Simulation summary

HSE06 run on YbPd5Al2 (space group I4/mmm) finished: calculated energy band gap = 0.0 eV
PBEsol+DMFT run on FeNi9Zn2 (space group P4/mmm) finished: max. long-lived d moment (PM state) = 2.311 Bohr magnetons, maximum instantaneous local moment of a d shell = 2.615 Bohr magnetons
r2SCAN run on V₂PdNi₃ (space group #123) finished: frequency of the lowest Γ-point optical mode (negative values denote imaginary frequencies) = 93.45 cm⁻¹
PBEsol run on TaWIrRh₅ (space group #38) finished: bulk elastic modulus = 318 GPa
PET-OMat-S (machine-learned potential) run on LaFe2Zn2C (space group P4/mmm) finished: cell volume per atom = 15 Å³/atom
HSE06 run on MnCuCo4Sn2 (space group P4/mmm), +1.5% biaxial strain in the (001) plane (remark: doubtful: it relaxed to a cell whose proportions differ from the given one's by over 8%) finished: cell volume per atom = 15 Å³/atom
r2SCAN run on Fe₆PtNi (space group #225) finished: net magnetization = 2.2 μ_B/atom
PBEsol+D3 run on LaAlSe₃ (space group #167) (remark: without LO-TO splitting) finished: ω_max(Γ) = 322 cm⁻¹
PBEsol+SOC run on Pr2Fe2O3Se2 (space group I4/mmm), +1.5% biaxial strain in the (001) plane finished: net magnetization = 1.2 μ_B/atom
PET-OMat-S (machine-learned potential) run on MgPbSnTe3 (space group P3m1), -1.5% uniaxial strain along [0001] finished: cell volume per atom = 32 Å³/atom
PET-OMAD-S (machine-learned potential) run on Tl₂SnSe₃ (space group #2) finished: G_VRH = 7.16 GPa, modulus of elasticity (Hill average) = 19.06 GPa, Poisson's ratio (Hill) = 0.330, longitudinal acoustic velocity (polycrystalline average) = 1.975 km s⁻¹, speed of sound (shear waves, polycrystal) = 0.995 km s⁻¹, Θ_D (elastic) = 107.8 K
r2SCAN run on MgCd₂Sn₂S₅ (space group #166), lattice fixed to that of MgCd₂Sn₂Se₅ finished: average nearest-neighbor distance = 2.872 angstrom, average S-site bond length (6 nearest neighbors) = 2.895 angstrom
GLLB-SC run on BaS (space group #221), at 6 gigapascals (remark: doubtful) finished: m_h* (harmonic average over directions) = 0.511 m₀
r2SCAN run on CoGa₂ (space group #123) finished: average DOS within approximately ±0.2 eV of the Fermi level = 0.511 states/eV per atom, average v_F = 5.558 10⁵ m/s
rev-vdW-DF2 run on Hf₂TiS₂Se₄ (space group #164) finished: ΔE_f = -1.4 eV atom⁻¹
PBEsol run on HfAu₅Zn₄ (space group #123), -1% isotropic strain within the (001) plane finished: average DOS within approximately ±0.2 eV of the Fermi level = 0.368 states/eV per atom, mean in-plane stress (negative in compression) = -1.106 GPa